## Br4CsCu2Li [I222], (010) surface, 12.5 Å film
r2SCAN meta-GGA results
ionisation energy: 5.42 eV